Computed values

RuCo6Ni (Pm), -1.5% [001] uniaxial strain
functional: PBEsol
mean density of states in a window of roughly ±0.2 eV centred on E_F: 1.373 states/eV per atom
spin polarisation in the vicinity of the Fermi level: -34.20 %
maximum spin magnetic moment on a single atom: 1.648 μ_B
energy relative to the unstrained structure: 3.082 meV/atom
stress along the uniaxial loading direction (positive for tension): -5.830 GPa

PtPdSi2 (Pmn21), under +3.38% shear between [001] and [100]
functional: PBEsol
mean density of states in a window of roughly ±0.2 eV centred on E_F: 0.237 states/eV per atom
energy relative to the unstrained structure: 4.788 meV/atom
stress in shear: 3.068 GPa

TaVC2 (P3m1), lattice fixed to that of TaSiC2
functional: PBE
mean density of states in a window of roughly ±0.2 eV centred on E_F: 0.826 states/eV per atom
avg. Fermi velocity v_F: 3.044 10⁵ m/s

ZrTiSe4 (I-4m2), +1.5% biaxial strain parallel to (001)
functional: GFN1-xTB (tight binding)
mean density of states in a window of roughly ±0.2 eV centred on E_F: 0.549 states/eV per atom
energy relative to the unstrained structure: 6.111 meV/atom
mean in-plane stress (negative in compression): 2.656 GPa